Computed values

Crystal	Space group	System	Method	Average nearest-neighbor distance [Å]	Extent of the slab's atomic coordinates along the surface normal [Å]	Minimum nearest-neighbour distance [Å]
CsICl2	R-3m	(11-20) surface, 12.0 Å film	LDA	2.762	9.250	2.527